First-principles data

- C21H14BrClN2 (P-1): r2SCAN+rVV10 ⟨q_Bader⟩(C) 0.05 e, ⟨q_Bader⟩(H) 0.07 e, ⟨q_Bader⟩(N) -0.80 e, ⟨q_Bader⟩(Br) -0.08 e, ⟨q_Bader⟩(Cl) -0.26 e
- LaZn2Al2 (I4/mmm): r²SCAN ⟨q_Bader⟩(La) 1.40 e, ⟨q_Bader⟩(Zn) -0.99 e, ⟨q_Bader⟩(Al) 0.29 e
- GdSb2O4I (P4/mmm): r²SCAN ⟨q_Bader⟩(Gd) 2.20 e, ⟨q_Bader⟩(Sb) 1.87 e, ⟨q_Bader⟩(O) -1.34 e, ⟨q_Bader⟩(I) -0.57 e
- Pt2SnY (P63/mmc): r²SCAN ⟨q_Bader⟩(Y) 1.84 e, ⟨q_Bader⟩(Pt) -1.23 e, ⟨q_Bader⟩(Sn) 0.62 e
- AsCuNa2S4 (I-4): r²SCAN ⟨q_Bader⟩(Na) 0.87 e, ⟨q_Bader⟩(Cu) 0.56 e, ⟨q_Bader⟩(As) 1.13 e, ⟨q_Bader⟩(S) -0.86 e
- AgAu5Pd6 (Cmmm): r²SCAN ⟨q_Bader⟩(Pd) 0.07 e, ⟨q_Bader⟩(Ag) 0.19 e, ⟨q_Bader⟩(Au) -0.13 e
- Sc4Pd3Pt2 (C2/m): r²SCAN ⟨q_Bader⟩(Sc) 1.61 e, ⟨q_Bader⟩(Pd) -1.02 e, ⟨q_Bader⟩(Pt) -1.69 e
- Hf3Zr4TiN8 (R-3m): r²SCAN ⟨q_Bader⟩(Hf) 2.13 e, ⟨q_Bader⟩(Zr) 1.92 e, ⟨q_Bader⟩(Ti) 1.76 e, ⟨q_Bader⟩(N) -1.98 e
- CoCsF4 (P-1): r2SCAN+U ⟨q_Bader⟩(Cs) 0.94 e, ⟨q_Bader⟩(Co) 1.96 e, ⟨q_Bader⟩(F) -0.73 e
- Cs3PbGe2Br9 (P-3m1): r2SCAN+rVV10 ⟨q_Bader⟩(Cs) 0.87 e, ⟨q_Bader⟩(Pb) 1.16 e, ⟨q_Bader⟩(Ge) 1.01 e, ⟨q_Bader⟩(Br) -0.64 e
- Ir2ScSi2 (P4/nmm): r²SCAN ⟨q_Bader⟩(Sc) 1.70 e, ⟨q_Bader⟩(Ir) -2.25 e, ⟨q_Bader⟩(Si) 1.40 e
- Cs5LiSb2 (P63/mmc): r2SCAN+rVV10 ⟨q_Bader⟩(Cs) 0.65 e, ⟨q_Bader⟩(Li) 0.84 e, ⟨q_Bader⟩(Sb) -2.05 e
- BiClO2Pb (Cmcm): r²SCAN ⟨q_Bader⟩(Pb) 1.38 e, ⟨q_Bader⟩(Bi) 1.88 e, ⟨q_Bader⟩(O) -1.24 e, ⟨q_Bader⟩(Cl) -0.78 e
- C8H10N2 (P21/c): r2SCAN+rVV10 ⟨q_Bader⟩(C) 0.28 e, ⟨q_Bader⟩(H) 0.05 e, ⟨q_Bader⟩(N) -1.33 e
- La3Pt2Rh7 (R-3m): r²SCAN ⟨q_Bader⟩(La) 1.51 e, ⟨q_Bader⟩(Rh) -0.48 e, ⟨q_Bader⟩(Pt) -0.58 e
- BiPd15Y4 (P4/mmm): r²SCAN ⟨q_Bader⟩(Y) 1.74 e, ⟨q_Bader⟩(Pd) -0.51 e, ⟨q_Bader⟩(Bi) 0.70 e
- CaPd2Zn9 (I41/amd): r²SCAN ⟨q_Bader⟩(Ca) 1.42 e, ⟨q_Bader⟩(Pd) -0.83 e, ⟨q_Bader⟩(Zn) 0.03 e
- CaPtZn2 (Cmcm): r²SCAN ⟨q_Bader⟩(Ca) 1.40 e, ⟨q_Bader⟩(Pt) -1.44 e, ⟨q_Bader⟩(Zn) 0.02 e
- NbPd2 (Immm): r²SCAN ⟨q_Bader⟩(Nb) 1.23 e, ⟨q_Bader⟩(Pd) -0.62 e
- Li2LaCeS4 (P2/m): r²SCAN ⟨q_Bader⟩(Li) 0.92 e, ⟨q_Bader⟩(La) 1.90 e, ⟨q_Bader⟩(Ce) 1.87 e, ⟨q_Bader⟩(S) -1.40 e
- BrClO2Sr2Zn (I4mm): r²SCAN ⟨q_Bader⟩(Sr) 1.59 e, ⟨q_Bader⟩(Zn) 1.24 e, ⟨q_Bader⟩(O) -1.41 e, ⟨q_Bader⟩(Br) -0.79 e, ⟨q_Bader⟩(Cl) -0.81 e
- Rh2TiZr3 (P4/mmm): r²SCAN ⟨q_Bader⟩(Zr) 1.07 e, ⟨q_Bader⟩(Ti) 0.15 e, ⟨q_Bader⟩(Rh) -1.68 e
- Pb2Se3Sn (Immm): r2SCAN+rVV10 ⟨q_Bader⟩(Pb) 0.93 e, ⟨q_Bader⟩(Sn) 0.94 e, ⟨q_Bader⟩(Se) -0.93 e
- BaMg4Pd (Pmma): r²SCAN ⟨q_Bader⟩(Ba) 1.02 e, ⟨q_Bader⟩(Mg) 0.74 e, ⟨q_Bader⟩(Pd) -4.00 e